According to DFT-LDA, rhombohedral AgPtF<sub>6</sub> in No. 148 (under 4 GPa pressure) has a V/N of 11.7 Å^3/atom.